DFT results

orthorhombic GdCrB₄ (space group #65) was studied in DFT-r2SCAN, where its rigidity modulus equals 206 GPa and its Young's modulus equals 459 GPa. monoclinic Li₂Mn₃Cl₂F₈ (space group #8) was studied in DFT-r2SCAN, where its formation energy equals -2.65 eV atom⁻¹. monoclinic MgBr₂·9H₂O (space group #15) was studied in r²SCAN+D3, where its magnetic moment equals 0.00 μ_B/atom. tetragonal Eu₂O₂(SO₄) (space group #121) was studied in DFT-r2SCAN, where its calculated smallest direct gap equals 0.13 eV. orthorhombic Na₂Mn₃S₄ (space group #21) was studied in DFT-r2SCAN, where its cell volume per atom equals 23.8 A^3/atom. Within r²SCAN+rVV10, RbAu2Br3 (space group Imm2) is found to have a magnetic moment of 0.00 μ_B/atom. tetragonal NaTl₂VSe₄ (space group #121) was studied in r²SCAN+rVV10, where its cell volume per atom equals 28.9 A^3/atom. hexagonal CeNi₅ (space group #191) was studied in DFT-r2SCAN, where its formation energy equals -0.30 eV atom⁻¹. When it is measured, the formation enthalpy is -199 kJ/mol, or -0.344 eV/atom (CaCu5 type). triclinic (PH₃S)(PH₃Se) (space group #1) was studied in r²SCAN+D4, where its density ρ equals 1.94 g/cm^3. Within DFT-r2SCAN, monoclinic ZnMnCrO₄ (space group #15) is found to have a calculated smallest direct gap of 1.01 eV. Within G0W0 from r²SCAN (with r²SCAN's spin-orbit coupling added), Pb2MgF6 (space group P-3) is found to have a calculated G0W0+SOC direct band gap of 7.17 eV and a lowest direct bandgap relative to the fundamental bandgap (one-shot GW with spin-orbit interaction) of 0.19 eV. rhombohedral ZrNBr (space group #166) was studied in r²SCAN+D3, where its exfoliation energy equals 18.0 meV Å⁻².